DFT results

formula & space group & system & functional & calculated band gap [eV] \\
\hline
orthorhombic BaCdS$_{2}$ & Pnma & - & HISS & 3.16 \\
AlAu$_{3}$Ga$_{2}$ & - & film with its surfaces parallel to the (001) planes, thickness ≈ 10 Å, indexed as {001} in the underlying tetragonal cell & r²SCAN & 0.00 \\